Computed values

Calculations on HfSnO4 in Pmmn (at 8 GPa) with PBEsol yield a lattice constant a of 3.545 Å, a lattice constant b of 3.504 Å, a lattice constant c of 10.34 Å, a density of 9.343 g/cm³, a mean distance to the nearest neighbour of 2.032 Å and a mean distance from the Sn site to its 4 nearest neighbours of 2.038 Å. Calculations on F7 Li2 Mn1 Pt1 in Imma, no. 74 with PBE+U yield a lattice constant a of 8.644 Å, a lattice constant b of 10.30 Å and a lattice constant c of 6.707 Å. With PBEsol, we obtain for C3 Hf2 Mo1 in P63mc, no. 186 (+4.5% uniaxial deformation along [11-20]) a lattice constant a of 3.511 Å, a lattice constant c of 15.43 Å, a density of 9.500 g/cm³, a mean distance to the nearest neighbour of 2.052 Å, a shortest distance from Hf to its first shell of neighbours of 2.122 Å and a longest distance from Hf to its first shell of neighbours of 2.287 Å. Calculations on Fe2 Ni5 Pt1 in Pmmm, no. 47 ((001)-plane biaxial strain: -3%) with PBE yield a lattice constant a of 3.513 Å, a lattice constant b of 3.514 Å, a lattice constant c of 7.441 Å, a density of 10.85 g/cm³, a mean distance to the nearest neighbour of 2.484 Å and a shortest distance from Ni to its first shell of neighbours of 2.484 Å. With PBEsol, we obtain for Au4 La1 O8 Rb1 in I-4, no. 82 a lattice constant a of 6.283 Å, a lattice constant c of 10.18 Å, a density of 9.427 g/cm³, a mean distance to the nearest neighbour of 2.092 Å, a shortest distance from Au to its first shell of neighbours of 1.997 Å and a longest distance from Au to its first shell of neighbours of 2.010 Å. With PBEsol, we obtain for W2Re in Fmmm a lattice constant a of 3.126 Å, a lattice constant b of 4.439 Å, a lattice constant c of 13.28 Å, a density of 19.96 g/cm³, a mean distance to the nearest neighbour of 2.699 Å and a shortest distance from Re to its first shell of neighbours of 2.699 Å. With PBEsol, we obtain for a two-dimensional crystal of Ge1 S1 Se1 Sn1 (uniaxial Δa/a0 = -1%, with a the shortest lattice vector) a lattice constant a of 3.917 Å, a lattice constant b of 4.205 Å, a mean distance to the nearest neighbour of 2.524 Å, a height between the outermost atoms of 8.097 Å, a shortest distance from Ge to its first shell of neighbours of 2.394 Å and a longest distance from Ge to its first shell of neighbours of 2.631 Å. Calculations on Li1 Na3 S4 Zn2 in Imm2, no. 44 (+2.4% uniaxial deformation along [100]) with r²SCAN yield a lattice constant a of 3.988 Å, a lattice constant b of 8.525 Å, a lattice constant c of 11.72 Å, a density of 2.791 g/cm³, a mean distance to the nearest neighbour of 2.483 Å and a shortest distance from Li to its first shell of neighbours of 2.307 Å.